Relaxed structures from a DFT study of an ordered monolayer of the amine C4H11N (R-NH2 → RNH2*, R = butyl) on bare tetragonal SrTiO3(001), SrO-ended

They can include metastable forms, forms that only their symmetry keeps from distorting, and reference structures, such as a clean host or a free molecule. Many lattices were held, and may come from another functional. Learned potentials proposed many of the starting structures, and made any amorphous part.

A slab (12 C, 33 H, 3 N, 28 O, 12 Sr and 8 Ti atoms), relaxed in rev-vdW-DF2 with the first 20 atoms held:
96
Lattice="5.5023 0 0 0 11.0046 0 0 0 36" pbc="T T F"
O 5.495 0.001 1
O 2.754 2.752 1
O 5.495 5.503 1
O 2.754 8.255 1
Sr 2.751 0.003 1.193
Sr 5.499 2.754 1.193
Sr 2.751 5.505 1.193
Sr 5.499 8.256 1.193
Ti 5.501 0.002 2.918
O 1.31 1.441 2.95
Ti 2.749 2.753 2.918
Ti 5.501 5.505 2.918
O 1.31 6.943 2.95
Ti 2.749 8.256 2.918
O 4.061 1.313 2.957
O 4.188 4.064 2.957
O 1.437 4.192 2.951
O 4.061 6.816 2.957
O 4.188 9.567 2.957
O 1.437 9.694 2.951
O 2.746 2.77 4.948
O 5.501 5.48 4.941
O 2.759 8.264 4.931
Sr 5.498 8.26 4.941
O 0 10.998 4.933
Sr 2.742 0.002 4.95
Sr 5.493 2.75 4.952
Sr 2.744 5.507 4.951
O 1.365 1.383 6.909
O 4.118 1.375 6.89
Ti 2.73 2.763 6.947
O 4.104 4.15 6.943
Ti 5.485 5.505 6.945
O 1.374 6.876 6.865
O 4.133 6.89 6.9
Ti 2.74 8.256 6.933
O 1.364 9.623 6.905
O 4.113 9.633 6.934
Ti 5.481 0.008 6.952
O 1.354 4.114 6.952
Sr 2.695 0.037 8.707
Sr 5.444 2.726 8.725
Sr 2.696 5.548 8.739
Sr 0.015 8.242 8.662
O 2.815 2.704 8.906
O 0.053 5.578 8.901
O 2.718 8.191 8.885
O 0.023 11.002 8.889
H 3.336 9.079 10.448
H 1.939 2.734 10.499
H 4.705 5.307 10.547
H 4.511 10.289 10.662
N 3.606 9.922 11.006
H 3.843 4.027 11.14
N 1.144 2.801 11.185
N 3.91 5.053 11.184
H 1.214 3.729 11.618
H 1.12 0.78 11.724
C 1.235 1.763 12.218
H 2.248 7.98 12.369
C 3.588 9.675 12.446
C 4.171 5.447 12.574
H 4.167 6.551 12.636
H 1.435 9.546 12.551
H 2.23 1.745 12.719
H 4.664 1.849 12.803
H 4.458 9.071 12.787
H 5.174 5.119 12.927
C 2.313 8.96 12.884
H 3.655 10.643 12.975
C 0.157 1.948 13.28
H 3.033 3.779 13.308
H 2.129 5.304 13.259
C 3.115 4.865 13.51
H 0.212 2.983 13.671
H 0.242 10.94 14.065
H 0.902 7.046 14.345
C 0.279 0.97 14.448
C 2.268 8.749 14.398
H 3.171 8.192 14.707
H 0.11 8.598 14.685
H 1.274 1.086 14.917
C 1.02 8.006 14.874
H 2.33 9.73 14.905
C 3.407 5.057 14.998
H 3.689 1.059 15.058
H 4.384 4.596 15.235
H 3.513 6.132 15.225
C 4.693 1.168 15.503
H 2.222 3.362 15.693
H 1.342 4.91 15.688
H 4.751 2.176 15.947
C 2.322 4.444 15.884
H 1.061 7.792 15.954
H 4.779 0.434 16.32
H 2.546 4.575 16.954

A slab (12 C, 33 H, 3 N, 28 O, 12 Sr and 8 Ti atoms), relaxed in rev-vdW-DF2 with the first 20 atoms held:
96
Lattice="5.5023 0 0 0 11.0046 0 0 0 36" pbc="T T F"
O 5.495 0.001 1
O 2.754 2.752 1
O 5.495 5.503 1
O 2.754 8.255 1
Sr 2.751 0.003 1.193
Sr 5.499 2.754 1.193
Sr 2.751 5.505 1.193
Sr 5.499 8.256 1.193
Ti 5.501 0.002 2.918
O 1.31 1.441 2.95
Ti 2.749 2.753 2.918
Ti 5.501 5.505 2.918
O 1.31 6.943 2.95
Ti 2.749 8.256 2.918
O 4.061 1.313 2.957
O 4.188 4.064 2.957
O 1.437 4.192 2.951
O 4.061 6.816 2.957
O 4.188 9.567 2.957
O 1.437 9.694 2.951
O 0.007 0.023 4.939
Sr 2.753 -0.001 4.949
Sr 0.005 2.749 4.949
O 2.74 2.732 4.944
O 0.01 5.517 4.935
Sr 2.755 5.503 4.948
O 2.728 8.24 4.933
Sr 5.501 8.257 4.941
O 1.423 1.329 6.941
O 4.171 1.414 6.946
Ti 2.769 2.745 6.946
O 1.354 4.104 6.897
O 4.107 4.145 6.883
Ti 0.015 5.5 6.94
O 4.16 6.913 6.895
Ti 2.756 8.253 6.938
O 1.337 9.587 6.901
O 4.099 9.658 6.865
Ti 0.015 0 6.953
O 1.411 6.844 6.956
Sr 0.053 2.775 8.706
Sr 2.809 5.47 8.704
Sr 5.471 8.276 8.67
Sr 2.799 10.965 8.724
O 2.704 2.805 8.908
O 5.428 5.488 8.884
O 2.789 8.308 8.888
O 5.468 10.937 8.902
H 0.822 6.162 10.435
H 2.011 7.399 10.453
H 3.606 2.79 10.564
H 0.9 0.2 10.769
N 1.642 6.558 10.947
H 1.839 1.517 11.095
N 1.798 0.494 11.202
N 4.452 2.729 11.18
H 4.458 1.798 11.609
H 4.336 4.746 11.7
C 4.473 3.773 12.207
H 0.193 8.579 12.211
C 1.407 6.781 12.366
H 4.761 7.08 12.389
C 1.915 0.132 12.617
H 5.483 3.807 12.663
C 0.168 7.605 12.742
H 1.876 10.036 12.698
H 2.302 7.277 12.784
H 2.421 3.695 12.874
H 1.333 5.802 12.877
H 2.924 0.426 12.965
H 5.371 0.376 13.275
H 0.845 1.855 13.341
C 3.432 3.61 13.317
C 0.872 0.767 13.54
H 3.508 2.584 13.73
H 3.551 5.641 14.04
H 4.277 9.582 14.168
C 0.09 7.841 14.253
C 3.591 4.618 14.454
H 3.434 8.054 14.499
H 1.003 8.377 14.573
C 4.357 8.62 14.702
H 0.12 6.865 14.772
H 4.598 4.505 14.897
C 1.136 0.545 15.03
H 1.518 4.587 15.126
H 1.203 10.467 15.241
H 2.127 0.967 15.283
C 2.532 4.462 15.543
H 4.575 0.745 15.709
H 5.5 2.266 15.737
H 4.383 8.836 15.782
C 0.065 1.18 15.917
H 2.579 3.46 16.002
H 2.656 5.206 16.345
H 0.278 1.029 16.986

A slab (12 C, 33 H, 3 N, 28 O, 12 Sr and 8 Ti atoms), relaxed in rev-vdW-DF2 with the first 20 atoms held:
96
Lattice="-5.5023 5.5023 0 -5.5023 -5.5023 0 0 0 36" pbc="T T F"
O -8.251 -2.75 1
O -5.509 0.001 1
O -0.007 0.001 1
O -8.251 2.752 1
Sr -5.506 -2.748 1.193
Sr -8.254 0.002 1.193
Sr -2.751 0.003 1.193
Sr -5.506 2.754 1.193
O -4.192 -4.062 2.95
Ti -2.753 -2.749 2.918
Ti -5.504 0.002 2.918
Ti -0.002 0.002 2.918
O -4.192 1.441 2.95
Ti -2.753 2.753 2.918
O -6.817 -1.438 2.957
O -9.568 -1.311 2.951
O -4.065 -1.311 2.951
O -6.943 1.313 2.957
O -1.441 1.313 2.957
O -6.817 4.064 2.957
O -2.773 -2.751 4.945
O -8.254 -2.745 4.932
Sr -5.507 -2.746 4.946
O -10.997 -0.005 4.945
O -5.496 -0.012 4.932
Sr -5.501 2.761 4.945
Sr -8.258 0.006 4.955
Sr -2.751 0.006 4.953
O -6.832 -4.082 6.9
Ti -8.255 -2.736 6.94
Ti -2.758 -2.744 6.947
O -4.162 -1.406 6.938
O -6.927 -1.32 6.91
O -1.423 -1.334 6.917
Ti -5.507 0.017 6.941
O -9.596 1.338 6.943
O -6.836 1.428 6.882
O -4.097 1.351 6.889
O -4.17 4.09 6.924
Ti -5.505 -5.492 6.959
Sr -5.528 -2.69 8.7
Sr -2.765 0.054 8.708
Sr -5.519 2.746 8.669
Sr -8.236 0.026 8.756
O -5.518 0.033 8.883
O -8.214 2.689 8.916
O -2.729 2.707 8.874
O -5.528 5.452 8.92
H -2.635 -1.953 10.549
H -5.454 -4.636 10.551
H -3.558 3.088 10.739
N -5.324 -3.789 11.161
N -2.521 -1.109 11.17
H -4.824 4.274 11.161
H -4.34 -3.762 11.447
H -1.525 -1.019 11.398
C -3.894 3.793 11.529
N -8.362 -0.656 11.559
H -7.437 -1.075 11.7
H -4.824 1.216 11.826
H -1.74 1.556 11.94
H -4.382 -1.325 12.077
H -6.126 2.368 12.104
C -6.224 -3.734 12.311
H -8.516 -0.012 12.342
C -3.337 -1.132 12.383
C -5.224 1.929 12.572
H -6.246 -2.696 12.706
H -3.332 -0.121 12.827
C -4.192 3.036 12.822
H -0.474 -0.221 13.129
H -8.451 2.341 13.062
H -3.262 2.593 13.22
C -5.881 -4.677 13.47
C -2.906 -2.129 13.464
H -6.329 0.363 13.64
H -4.561 3.726 13.605
H -4.812 -4.541 13.73
H -7.343 3.554 13.699
C -5.626 1.189 13.845
H -4.747 0.755 14.346
H -4.794 -2.187 14.522
H -2.291 0.877 14.476
H -6.109 1.867 14.566
C -1.227 1.034 14.725
C -3.724 -2.035 14.753
H -6.651 -3.414 15.052
H -3.647 -1.009 15.156
H -8.802 1.439 15.452
H -6.402 4.553 15.574
C -3.277 -3.027 15.827
C -0.829 0.108 15.875
H -5.292 -5.211 16.192
H -7.747 2.681 16.153
H -3.922 -2.977 16.718
H -1.478 0.25 16.754

A slab (4 C, 11 H, 1 N, 14 O, 6 Sr and 4 Ti atoms), relaxed in rev-vdW-DF2 with the first 10 atoms held:
40
Lattice="5.5023 0 0 0 5.5023 0 0 0 36" pbc="T T F"
O 5.495 0.001 1
O 2.754 2.752 1
Sr 2.751 0.003 1.193
Sr 5.499 2.754 1.193
Ti 5.501 0.002 2.918
O 1.31 1.441 2.95
Ti 2.749 2.753 2.918
O 4.061 1.313 2.957
O 4.188 4.064 2.957
O 1.437 4.192 2.951
O 0.015 0.01 4.933
Sr 2.749 0 4.938
O 2.732 2.747 4.941
Sr 5.499 2.746 4.95
O 1.409 1.34 6.939
O 4.148 1.404 6.902
Ti 2.746 2.744 6.94
O 1.333 4.084 6.928
O 4.082 4.164 6.879
Ti 5.499 5.489 6.955
Sr 5.466 2.724 8.737
Sr 2.766 5.488 8.656
O 2.802 2.786 8.91
O 5.467 5.498 8.881
H 1.911 3.065 10.623
H 2.356 0.699 11.164
H 0.32 4.916 11.166
N 1.083 2.975 11.255
H 3.438 4.797 11.389
C 2.858 0.07 11.925
H 1.306 2.25 11.941
C 0.69 4.214 11.94
H 4.576 1.409 12.08
H 5.335 3.967 12.591
C 3.807 0.959 12.727
C 1.77 4.913 12.774
H 3.254 1.78 13.215
H 1.283 0.189 13.394
H 4.31 0.385 13.522
H 2.229 4.199 13.486

A slab (4 C, 11 H, 1 N, 14 O, 6 Sr and 4 Ti atoms), relaxed in rev-vdW-DF2 with the first 10 atoms held:
40
Lattice="5.5023 0 0 0 5.5023 0 0 0 36" pbc="T T F"
O 5.495 0.001 1
O 2.754 2.752 1
Sr 2.751 0.003 1.193
Sr 5.499 2.754 1.193
Ti 5.501 0.002 2.918
O 1.31 1.441 2.95
Ti 2.749 2.753 2.918
O 4.061 1.313 2.957
O 4.188 4.064 2.957
O 1.437 4.192 2.951
Sr 2.75 0.001 4.943
O 2.721 2.773 4.939
O 0.024 5.483 4.939
Sr 0 2.751 4.95
O 1.43 1.313 6.921
O 4.169 1.421 6.855
Ti 2.746 2.747 6.948
O 4.062 4.185 6.907
Ti 5.498 5.492 6.945
O 1.309 4.064 6.983
Sr 2.781 0.027 8.689
Sr 5.452 2.686 8.743
O 5.434 0.075 8.894
O 2.827 2.704 8.892
H 0.656 4.65 10.391
H 1.919 3.51 10.524
N 1.05 3.867 10.962
H 3.45 2.131 11.383
H 3.62 5.107 11.402
H 1.357 0.848 11.864
H 4.997 1.609 12.077
C 3.909 1.589 12.229
C 3.357 0.168 12.322
C 1.202 4.261 12.365
C 1.848 0.138 12.557
H 0.206 4.257 12.836
H 1.792 3.489 12.889
H 3.852 5.12 13.141
H 3.692 2.156 13.151
H 1.636 0.514 13.577

A slab (4 C, 11 H, 1 N, 14 O, 6 Sr and 4 Ti atoms), relaxed in rev-vdW-DF2 with the first 10 atoms held:
40
Lattice="5.5023 0 0 0 5.5023 0 0 0 36" pbc="T T F"
O 5.495 0.001 1
O 2.754 2.752 1
Sr 2.751 0.003 1.193
Sr 5.499 2.754 1.193
Ti 5.501 0.002 2.918
O 1.31 1.441 2.95
Ti 2.749 2.753 2.918
O 4.061 1.313 2.957
O 4.188 4.064 2.957
O 1.437 4.192 2.951
O 0.006 0.004 4.943
Sr 2.751 0 4.94
Sr 0.006 2.745 4.946
O 2.734 2.755 4.939
O 1.49 1.257 6.931
O 4.237 1.494 6.906
O 1.25 4.012 6.931
O 3.996 4.256 6.9
Ti 0.007 5.479 6.941
Ti 2.771 2.739 6.958
Sr 2.763 5.489 8.704
Sr 0.048 2.684 8.75
O 5.458 0.026 8.901
O 2.753 2.773 8.897
H 5.023 4.591 10.593
H 0.856 0.406 10.982
H 3.928 3.425 11.069
N 4.896 3.745 11.188
H 2.597 2.024 11.414
H 3.351 0.435 11.667
C 1.193 0.495 12.033
C 2.582 1.129 12.055
H 1.859 3.945 12.247
H 0.468 1.176 12.513
C 5.235 3.997 12.594
C 1.12 4.626 12.707
H 2.895 1.411 13.075
H 5.21 3.038 13.14
H 4.502 4.663 13.098
H 1.391 4.715 13.776

A slab (4 C, 11 H, 1 N, 14 O, 6 Sr and 4 Ti atoms), relaxed in rev-vdW-DF2 with the first 10 atoms held:
40
Lattice="5.5023 0 0 0 5.5023 0 0 0 36" pbc="T T F"
O 5.495 0.001 1
O 2.754 2.752 1
Sr 2.751 0.003 1.193
Sr 5.499 2.754 1.193
Ti 5.501 0.002 2.918
O 1.31 1.441 2.95
Ti 2.749 2.753 2.918
O 4.061 1.313 2.957
O 4.188 4.064 2.957
O 1.437 4.192 2.951
O 0.009 0.004 4.941
Sr 2.747 0.006 4.942
O 2.742 2.741 4.937
Sr 5.497 2.76 4.945
Ti 5.497 0.018 6.944
O 1.457 1.29 6.932
O 4.207 1.455 6.912
O 1.296 4.05 6.913
O 4.037 4.216 6.896
Ti 2.74 2.762 6.953
Sr 2.763 0.002 8.69
Sr 5.461 2.81 8.715
O 2.782 2.747 8.892
O 5.483 5.458 8.905
H 0.42 0.91 10.622
H 1.68 1.975 10.946
N 0.682 1.799 11.097
H 2.474 3.977 11.159
H 4.972 4.188 11.412
H 2.929 0.086 11.807
H 3.722 1.959 11.831
C 2.923 4.507 12.019
C 4.328 3.975 12.288
C 0.258 1.876 12.497
C 4.352 2.475 12.579
H 2.257 4.363 12.886
H 0.285 0.89 12.997
H 0.961 2.524 13.048
H 4.781 4.512 13.141
H 3.902 2.271 13.57
